Calculated properties

We ran r2SCAN+SOC on positive charge carriers (holes) in Mg(HSeO3)2 in P21/c (remark: The holes are so heavy that they may hop rather than move in bands, which the calculation assumes) and found that its thermoelectric power at 600 K and a carrier density of 1e+18 cm⁻³ is 812 μV/K, its thermoelectric power at 600 K and a carrier density of 1e+19 cm⁻³ is 614 μV/K, its thermoelectric power at 600 K and a carrier density of 1e+20 cm⁻³ is 415 μV/K and its thermoelectric power at 600 K and a carrier density of 1e+21 cm⁻³ is 213 μV/K.

We ran DFT (r2SCAN) on Al5P3Se3 in Pmm2 and found that its hole polaron coupling constant α is 0.93 and its electron polaron coupling constant α is 0.50.

We ran DFT (r2SCAN) on MnV4Se8 in F-43m (300 K) and found that its lattice thermal conductivity κL is 7.0 W m-1 K-1, its lattice thermal conductivity κl in the absence of isotopic disorder is 7.1 W m-1 K-1, its phonon thermal conductivity κph in grains of size 100 nm is 3.2 W m-1 K-1, its lattice heat diffusivity is 3.8 mm²/s, its isochoric heat capacity per unit volume is 1.83 MJ/(m³ K) and its heat-capacity-weighted mean anharmonic linewidth relative to frequency (%) is 1.1.

We ran DFT (r2SCAN) on Sm2O3 in Ia-3 and found that its average on-site force constant of Sm is 235 N/m and its average on-site force constant of O is 151 N/m.

When ordered Ba0.8Ca0.2Se in R-3m is calculated with r2SCAN+rVV10, the 1D u_rms(Ba) at 0 K is 0.039 angstrom, the 1D u_rms(Ca) at 0 K is 0.056 angstrom and the 1D u_rms(Se) at 0 K is 0.046 angstrom.

We ran HSE06+SOC on positive charge carriers (holes) in AlTaO4 in Pbcn and found that its thermoelectric power at 300 K and a carrier density of 1e+18 cm⁻³ is 664 μV/K, its thermoelectric power at 300 K and a carrier density of 1e+19 cm⁻³ is 466 μV/K, its thermoelectric power at 300 K and a carrier density of 1e+20 cm⁻³ is 271 μV/K and its thermoelectric power at 300 K and a carrier density of 1e+21 cm⁻³ is 105 μV/K.

We ran r2SCAN+rVV10 on CsCdAuS2 in Cmme (remark: without LO-TO splitting) and found that its highest phonon wavenumber at q = 0 (without LO–TO splitting) is 333 cm⁻¹.

When monoclinic Dy2O3 in C2/m is calculated with DFT (r2SCAN), the percent change in lattice parameter a per 1% change in volume is 0.50, the percent change in lattice parameter b per 1% change in volume is 0.22 and the linear strain along c (%) per 1% increase in volume is 0.31.

We ran DFT (r2SCAN) on Sr5Ge2N6 in C2/c and found that its Sr-projected ⟨ωph⟩ is 130 cm⁻¹, its Ge-projected ⟨ωph⟩ is 261 cm⁻¹ and its N-projected ⟨ωph⟩ is 430 cm⁻¹.

When Y2(CO3)3 in I213 is calculated with DFT (r2SCAN), the maximum Pockels coefficient r_max is 0.54 pm/V, the maximum n³r is 2.35 pm/V, the largest n³r divided by the dielectric constant along the field is 0.32 pm/V and the refr. index is 1.629.

When TbSF in P4/nmm is calculated with DFT (r2SCAN), the wavenumber of the highest-lying longitudinal polar phonon is 425 cm⁻¹.

We ran r2SCAN+U and HSE06 on MnFeV4O12 in C2 (remark: signs depend on the cell's orientation) and found that its e14 coefficient is -0.03 C m⁻², its e16 coefficient is 0.05 C m⁻², its e21 coefficient is -0.04 C m⁻², its e22 coefficient is -0.09 C m⁻², its e23 coefficient is -0.02 C m⁻² and its e25 coefficient is 0.02 C m⁻².

We ran r2SCAN+SOC on electron carriers in SrGaAlS4 in P4/nbm and found that its maximum power factor per unit relaxation time (PF/τ) for Seebeck magnitudes ≥ 100 μV/K at 300 K is 2.8 ×10¹⁰ W/(m K² s), its maximum power factor per unit relaxation time (PF/τ) for Seebeck magnitudes ≥ 100 μV/K at 600 K is 8.1 ×10¹⁰ W/(m K² s) and its maximum power factor per unit relaxation time (PF/τ) for Seebeck magnitudes ≥ 100 μV/K at 900 K is 20 ×10¹⁰ W/(m K² s).

We ran r2SCAN+U on BaCaMn2O5 in P4/mmm (at 600 K) and found that its median mean free path of heat-carrying phonons is 8.0 nm, its median heat-carrier speed is 3.3 km s⁻¹ and its thermal-conductivity-weighted median phonon lifetime is 2.9 ps.

When CoRu in Pmma is calculated with DFT (r2SCAN), the Co a-axis RMS displacement at 298 K is 0.063 angstrom, the b-axis RMS displacement of Co at 298 K is 0.068 angstrom, the root mean square atomic displacement (Co, ∥ c, 298 K) is 0.060 angstrom, the Ru a-axis RMS displacement at 298 K is 0.057 angstrom, the b-axis RMS displacement of Ru at 298 K is 0.054 angstrom and the root mean square atomic displacement (Ru, ∥ c, 298 K) is 0.057 angstrom.

We ran DFT (r2SCAN) on Y2ScN3 in P-3m1 (600 K) and found that its wavenumber below which vibrational modes carry 50% of the heat current is 124 cm⁻¹ and its wavenumber below which vibrational modes carry 90% of the heat current is 361 cm⁻¹.

When LiSbF6 in R-3 is calculated with DFT (r2SCAN), the vibrational free energy at 50 K is 58 meV per atom, the vibrational free energy at 100 K is 56 meV per atom, the vibrational free energy at 200 K is 44 meV per atom, the vibrational free energy at 298 K is 23 meV per atom, the vibrational free energy at 600 K is -76 meV per atom and the vibrational free energy at 1000 K is -264 meV per atom.

We ran DFT (r2SCAN) on BaAgPdF6 in P1 (remark: without LO-TO splitting) and found that its highest phonon wavenumber at q = 0 (without LO–TO splitting) is 522 cm⁻¹.

When positive charge carriers (holes) in RbErS2 in R-3m is calculated with hybrid DFT (HSE06), the peak relaxation-time-normalized power factor at 300 K is 12 ×10¹⁰ W/(m K² s), the peak relaxation-time-normalized power factor at 600 K is 25 ×10¹⁰ W/(m K² s) and the peak relaxation-time-normalized power factor at 900 K is 43 ×10¹⁰ W/(m K² s).

We ran DFT (PBEsol) on Ba4Nb14O23 in Cmmm and found that its ħω_p is 2.2 eV, its rms electron speed at EF is 0.37 ×10⁶ m/s, its logarithmic moment ωln of the Eliashberg function is 26 meV, its root-mean-square phonon energy ħω_2 weighted by electron–phonon coupling is 34 meV, its EPC constant λ × second moment of the phonon energy ⟨ω²⟩ is 390 meV² and its median phonon energy weighted by α²F(ω)/ω is 27 meV.

We ran DFT (r2SCAN) on TiAuIn in F-43m and found that its maximum squared thickness-shear coupling factor is 0.1 %, its maximum e31,f is 0.12 C m⁻² and its max. energy harvesting FoM is 0.06 GPa.

When IrSn2 in Fm-3m is calculated with DFT (r2SCAN), the rms electron speed at EF is 0.85 ×10⁶ m/s, the logarithmic moment ωln of the Eliashberg function is 11 meV, the root-mean-square phonon energy ħω_2 weighted by electron–phonon coupling is 14 meV, the EPC constant λ × second moment of the phonon energy ⟨ω²⟩ is 92 meV², the median phonon energy weighted by α²F(ω)/ω is 13 meV and the highest phonon energy ħω_max is 22 meV.

When TlBe2(BO3)F2 in R32 is calculated with DFT (r2SCAN), the maximum Pockels coefficient r_max is 0.57 pm/V, the maximum n³r is 2.56 pm/V and the largest n³r divided by the dielectric constant along the field is 0.22 pm/V.

We ran r2SCAN and r2SCAN+rVV10 on CsTmS2 in P63/mmc and found that its ion-clamped dielectric constant is 4.68, its ionic permittivity is 6.41, its refr. index is 2.16, its optical anisotropy Δn is 0.106, its sub-bandgap reflectance is 0.135 and its clamped-ion polarisability is 14.5 Å³ per formula unit.

When In2O(PO4) in P-1 is calculated with DFT (r2SCAN), the maximum phonon wavenumber is 1128 cm⁻¹, the highest zone-center longitudinal optical phonon frequency is 1128 cm⁻¹, the mean vibrational frequency is 426 cm⁻¹, the first-moment Debye temperature is 816 K, the largest gap in the phonon spectrum is 317 cm⁻¹ and the ZPE is 79.1 meV per atom.

We ran DFT (r2SCAN) on RuGa3 in P42/mnm (600 K) and found that its median mean free path of heat-carrying phonons is 24 nm, its median heat-carrier speed is 2.5 km s⁻¹ and its thermal-conductivity-weighted median phonon lifetime is 7.6 ps.

We ran DFT (r2SCAN) on ordered Ga0.25Al0.75P in P-43m (remark: without LO-TO splitting) and found that its highest phonon wavenumber at q = 0 (without LO–TO splitting) is 439 cm⁻¹.

We ran r2SCAN+SOC on electron carriers in ordered Mg0.5Cd0.5Te in P3m1 and found that its peak relaxation-time-normalized power factor at 300 K is 1.5 ×10¹⁰ W/(m K² s), its peak relaxation-time-normalized power factor at 600 K is 4.1 ×10¹⁰ W/(m K² s) and its peak relaxation-time-normalized power factor at 900 K is 7.9 ×10¹⁰ W/(m K² s).

When PtSeS in C2/m (at 300 K) is calculated with r2SCAN+rVV10, the wavenumber below which vibrational modes carry 50% of the heat current is 62 cm⁻¹ and the wavenumber below which vibrational modes carry 90% of the heat current is 118 cm⁻¹.

When defect stannite ZnGa2Se4 in I-42m (300 K) is calculated with DFT (r2SCAN), the phonon thermal conductivity along the a axis is 9.9 W m-1 K-1, the κph ∥ b is 9.9 W m-1 K-1 and the lattice thermal conductivity along the c axis is 8.4 W m-1 K-1.

When AgRhGeS4 in Imma is calculated with r2SCAN+SOC (remark: The undoped crystal's own electrons and holes change the coefficient by 10 μV/K or more up to 10¹⁹ per cm³ at 900 K, and the second set's often at heavier doping and lower temperature too. Those values hang on the gap, and on giving electrons and holes the same relaxation time. r2SCAN usually makes a gap too narrow. HSE06 gives these bands a gap of 1.52 eV), the undoped Seebeck coefficient at 600 K is -372 μV/K and the undoped Seebeck coefficient at 900 K is -337 μV/K.

When electron carriers in Ag2PO3F in C2/c is calculated with r2SCAN+SOC, the thermoelectric power at 900 K and a carrier density of 1e+18 cm⁻³ is -539 μV/K, the thermoelectric power at 900 K and a carrier density of 1e+19 cm⁻³ is -343 μV/K and the thermoelectric power at 900 K and a carrier density of 1e+20 cm⁻³ is -158 μV/K.